tetragonal Mg3Rh2Cu (P4/mmm) | r2SCAN | shortest Mg–Rh bond length 2.63 Å | shortest Mg–Cu bond length 2.71 Å
Cu3Au2Be2 (C2/m) | r2SCAN | shortest Cu–Be bond length 2.32 Å | shortest Au–Be bond length 2.42 Å
K2Sr3Br8 (C2/m) | r2SCAN+rVV10 | shortest Sr–Br bond length 3.00 Å | shortest K–Br bond length 3.25 Å
orthorhombic Cu(NH3)2Cl2 (Cmcm) | r2SCAN+U+rVV10 | shortest N–H bond length 1.02 Å | shortest Cu–N bond length 1.97 Å | shortest Cu–Cl bond length 2.37 Å
orthorhombic Ba2CuSn3 (Fmmm) | r2SCAN | shortest Cu–Sn bond length 2.56 Å | shortest Ba–Sn bond length 3.69 Å
cubic GdHO (gadolinium oxyhydride) (F-43m) | r2SCAN | shortest Gd–H bond length 2.32 Å | shortest Gd–O bond length 2.32 Å
trigonal TlBiCoCl6 (P312) | r2SCAN+U+rVV10 | shortest Co–Cl bond length 2.47 Å | shortest Bi–Cl bond length 2.72 Å | shortest Tl–Cl bond length 3.14 Å
orthorhombic BaEuGa4O8 (Imm2) | r2SCAN | shortest Ga–O bond length 1.85 Å | shortest Eu–O bond length 2.49 Å | shortest Ba–O bond length 2.77 Å
tetragonal TaV2PtN (P4/mmm) | r2SCAN | shortest V–N bond length 1.98 Å | shortest Ta–N bond length 2.10 Å | shortest Ta–Pt bond length 2.81 Å
tetragonal Ba2In2O5 (barium indate) (P4/mmm) | r2SCAN | shortest In–O bond length 2.06 Å | shortest Ba–O bond length 2.77 Å
tetragonal La2PtCu3As4 (P-4m2) | r2SCAN | shortest Cu–As bond length 2.40 Å | shortest Pt–As bond length 2.56 Å | shortest La–Pt bond length 3.26 Å
monoclinic Co2MnSe4 (C2/m) | r2SCAN | shortest Co–Se bond length 2.38 Å | shortest Mn–Se bond length 2.60 Å
tetragonal Ti2Ni2PdPtAl2 (P-4m2) | r2SCAN | shortest Ni–Al bond length 2.61 Å | shortest Pd–Al bond length 2.61 Å | shortest Ti–Ni bond length 2.62 Å | shortest Ti–Pt bond length 2.62 Å
orthorhombic Hf2CuC (Cmcm) | r2SCAN | shortest Hf–C bond length 2.27 Å | NN Cu–Cu separation 2.62 Å
monoclinic CsNaPaS3 (P2_1/m) | r2SCAN+rVV10 | shortest Pa–S bond length 2.64 Å | shortest Na–S bond length 2.77 Å | shortest Cs–S bond length 3.37 Å
tetragonal MgCoB (P4/nmm) | r2SCAN | shortest Co–B bond length 2.01 Å | shortest Mg–Co bond length 2.60 Å
orthorhombic CaZnOSe (Pnma) | r2SCAN | shortest Zn–O bond length 1.92 Å | shortest Ca–O bond length 2.28 Å | shortest Zn–Se bond length 2.49 Å
rhombohedral Y2MgSnO6 (R3) | r2SCAN | shortest Sn–O bond length 2.04 Å | shortest Mg–O bond length 2.06 Å | shortest Y–O bond length 2.23 Å
orthorhombic La3AgIn (Cmcm) | r2SCAN | shortest La–Ag bond length 3.25 Å | shortest La–In bond length 3.32 Å
tetragonal Sc5SnBi4 (I4/m) | r2SCAN+rVV10 | shortest Sc–Sn bond length 2.93 Å | shortest Sc–Bi bond length 2.98 Å
orthorhombic Rh2Pt (Immm) | r2SCAN | NN Rh–Rh separation 2.70 Å | shortest Rh–Pt bond length 2.71 Å
Ni3AlB (P63/mmc) | r2SCAN | shortest Ni–B bond length 1.98 Å | shortest Ni–Al bond length 2.48 Å
rhombohedral CeOsP2 (R-3m) | r2SCAN | shortest Os–P bond length 2.45 Å | shortest Ce–P bond length 2.82 Å
Ba2Sc2O5 (C2/c) | r2SCAN | shortest Sc–O bond length 1.93 Å | shortest Ba–O bond length 2.66 Å